Computed values

Crystal, Theory, Remark, Binding energy of the free neutral atom to the sheet (positive if bound) [eV]
Re interstitial impurity inside a free-standing trigonal-prismatic (2H) WSe2 monolayer, rev-vdW-DF2, the same atoms are lower as another defect; not checked against measurements, 2.17